DFT results

| Formula | Space group | Case | Method | Volume [Å³ per atom] |
|---|---|---|---|---|
| Fe₂Pt₃Pd₃ intermetallic | P4mm | +2.4% (001) biaxial strain | PET-OMat-S (machine-learned potential) | 15.0 |